At the PET-MAD-S 1.6 (machine-learned potential) level, monoclinic Sn3Ge2Si (space group #8) shows a Debye characteristic temperature from elastic data of 250.3 K.
According to DFT-PBEsol, In3AlO6 (space group R3) has a Debye characteristic temperature from elastic data of 495.7 K.
According to DFT-PBE, trigonal ordered Si0.5Ge0.5 (space group #156) has a Debye characteristic temperature from elastic data of 445.9 K.
According to optB88-vdW, γ′-Co3W has a Debye characteristic temperature from elastic data of 499.7 K.